Calculated properties

ScRbCl₃ (P6₃/mmc)
functional: DFT (PBE)
magnetic moment per atom: 0.0 Bohr magnetons per atom

HgMgBa₂O₄ (P4/mmm)
functional: r²SCAN+rVV10
magnetic moment per atom: 0.0 Bohr magnetons per atom

GaIr₂Nb₂As (I4̄2d)
functional: r2SCAN meta-GGA
magnetic moment per atom: 0.0 Bohr magnetons per atom

SnTh₃Se₇ (Pm)
functional: r²SCAN+rVV10
magnetic moment per atom: 0.0 Bohr magnetons per atom

Pt₂TlSe₃ (R3̄m)
functional: r²SCAN+rVV10
magnetic moment per atom: 0.0 Bohr magnetons per atom

Zn₁₇Nd₂ (R3̄m)
functional: r2SCAN meta-GGA
remark: 4f moments left out
magnetic moment per atom: 0.0 Bohr magnetons per atom

V₃AsCl₃ (R3̄m)
functional: r2SCAN meta-GGA
magnetic moment per atom: 0.0 Bohr magnetons per atom

VCrLiO₃ (Imm2)
functional: r2SCAN meta-GGA
magnetic moment per atom: 0.1 Bohr magnetons per atom

Ni2VSn (I4/mmm)
functional: r2SCAN meta-GGA
magnetic moment per atom: 0.0 Bohr magnetons per atom

VMn₂SbO₆ (R3)
functional: r2SCAN meta-GGA
magnetic moment per atom: 0.2 Bohr magnetons per atom

MnLaO₄ (I4₁/amd)
functional: DFT (PBE)
magnetic moment per atom: 0.0 Bohr magnetons per atom

Li8Al (R-3)
functional: DFT (PBE)
magnetic moment per atom: 0.0 Bohr magnetons per atom